DFT results

Calculations on a monovacancy complexed with Sb at a substitutional site in α-germanium (total magnetic moment 1 μB for q = -2 and 0 μB for q = -3) with HISS yield a mass-weighted displacement ΔQ between charge states -2 and -3 of 2.61 amu^½ Å and a maximum atomic displacement between charge states -2 and -3 of 0.12 Å.

Calculations on an O vacancy near the interface of SiO2 on Si(111) (5.6 Å into the amorphous SiO2 from interface 2, at a site bonded to 2 Si) with HSE06 (remark: one site in one model; one charge is only metastable; this method missed its lab check; includes rebonding) yield a mass-weighted displacement ΔQ between charge states +1 and 0 of 13.4 amu^½ Å.

With HSE06, we obtain for a native C interstitial in 4H-silicon carbide (total magnetic moment 0 μB for q = +2 and 1 μB for q = +1) a mass-weighted displacement ΔQ between charge states +2 and +1 of 1.07 amu^½ Å and a maximum atomic displacement between charge states +2 and +1 of 0.09 Å.

With HSE06, we obtain for Sb substituting for N in beta-silicon nitride (P6₃/m) (on N bonded to 3 Si at 1.74 Å on average, magnetization 0 μB per cell at charge +2 and 1 μB per cell at charge +1, not the lowest-energy form at charge +2) (remark: it has rearranged away from the named sites; one charge is never the lowest (negative U)) a mass-weighted displacement ΔQ between charge states +2 and +1 of 2.66 amu^½ Å and a maximum atomic displacement between charge states +2 and +1 of 0.20 Å.

Calculations on Ru substituting for Zr in monoclinic zirconia (P2₁/c) (total magnetic moment 0 μB for q = -2 and 1 μB for q = -3) with DD-r2SCAN (remark: one charge is never the lowest (negative U)) yield a mass-weighted displacement ΔQ between charge states -2 and -3 of 10.51 amu^½ Å and a maximum atomic displacement between charge states -2 and -3 of 0.98 Å.

With r2SCAN, we obtain for an O vacancy defect in monoclinic gallium oxide (on O bonded to 3 Ga at 1.87 Å on average, magnetization 1 μB per cell at charge +1 and 0 μB per cell at charge 0, not the lowest-energy form at charge +1) (remark: one charge is never the lowest (negative U)) a mass-weighted displacement ΔQ between charge states +1 and 0 of 3.33 amu^½ Å and a maximum atomic displacement between charge states +1 and 0 of 0.24 Å.

Calculations on an interstitial Au atom in quartz (silica) (P3₂21) (total magnetic moment 0 μB for q = +1 and 1 μB for q = 0) with DD-r2SCAN (remark: one charge is never the lowest (negative U)) yield a mass-weighted displacement ΔQ between charge states +1 and 0 of 7.59 amu^½ Å and a maximum atomic displacement between charge states +1 and 0 of 0.44 Å.

Calculations on an interstitial C atom in m-hafnium oxide (total magnetic moment 0 μB for q = +2 and 1 μB for q = +1) with DD-r2SCAN yield a mass-weighted displacement ΔQ between charge states +2 and +1 of 2.65 amu^½ Å and a maximum atomic displacement between charge states +2 and +1 of 0.16 Å.